DFT results

HSE06@PBE run on monoclinic S4 Se2 Sn3 (C2/m, #12), free-standing 2D crystal, 1L nanosheet finished: electron affinity (EA) = 5.0 eV